AgAsP2S6 (#7) by HSE => theoretical Eg^dir 2.69 eV
TlInSb2O8 (#5) by r2SCAN+rVV10 => modulus of elasticity in shear 55 GPa, Young's modulus 148 GPa
UZr2 (#187) by r²SCAN (remark: the crystal is unstable) => negative of the reaction energy with ice 6.79 eV per molecule
V2Mn3Fe4Al3 (P-3m1) by r²SCAN => cell volume per atom 11.7 A^3/atom